formula	space group	functional	bulk modulus [GPa]
Zn4TeSe3	Pmn21	r²SCAN+rVV10	63